{"formula": "Mg7Sn9F48", "sg": "R-3", "xc": "r²SCAN", "hole self-trapping energy [eV]": 1.40, "depth of the self-trapped hole's level [eV]": 2.65}
{"formula": "tetragonal Ba1 H1 I1", "sg": "P4/nmm, tetragonal", "xc": "r2SCAN+rVV10", "hole self-trapping energy [eV]": 0.30, "depth of the self-trapped hole's level [eV]": 2.81}
{"formula": "HfB2O5", "sg": "P21/c", "xc": "r²SCAN", "hole self-trapping energy [eV]": 0.72, "depth of the self-trapped hole's level [eV]": 1.90}
{"formula": "rhombohedral Cl1 F1 O3", "sg": "R3m, rhombohedral", "xc": "r2SCAN+rVV10", "hole self-trapping energy [eV]": 0.09, "depth of the self-trapped hole's level [eV]": 0.32}